PbCd2SeS2 [Cm]; PET-OMAD-S (machine-learned potential) (remark: doubtful: the cell and its end members may not have kept one structure); PbCd2S3–PbCd2Se3 mixing energy (Imm2 endmembers as reference): -0.997 meV/atom
PbCd2Se2S [Cm]; LDA (remark: doubtful: it includes the strain energy of another functional's geometry); PbCd2S3–PbCd2Se3 mixing energy (Imm2 endmembers as reference): -0.807 meV/atom